Computed values

Task: estimate the rev-vdW-DF2 result for an ordered monolayer of the carboxylic acid C3H6O2 (R-COOH → RCOO* + ½ H2, R = ethyl) on bare Ir(111) (4.49 molecules per nm², 2 per cell) (remark: this kind of calculation missed its lab check; such changes were mostly too negative).
Answer: work function shift ΔΦ on coating -2.16 eV